Calculated properties

Calculations on Al(hfac)Cl2 adsorbed on Al-terminated θ-CuAl2(001) (hfac: hexafluoroacetylacetonate) with rev-vdW-DF2 (remark: this method missed its lab check on binding energies) yield a Gibbs adsorption energy within the harmonic approximation at 200 °C and 10 Pa of -1.15 eV, a Gibbs adsorption energy within the harmonic approximation at 300 °C and 10 Pa of -0.84 eV and a Gibbs adsorption energy within the harmonic approximation at 400 °C and 10 Pa of -0.54 eV.
Calculations on wurtzite-type Zn<sub>0.67</sub>Mg<sub>0.33</sub>O containing 4.17 at.% substitutional sulfur on an anion basis (zero pressure, one Zn<sub>32</sub>Mg<sub>16</sub>O<sub>46</sub>S<sub>2</sub> SQS) with DFT-r2SCAN (remark: not checked against measurements) yield a cell parameter a of 3.270 Å and a cell parameter c of 5.212 Å.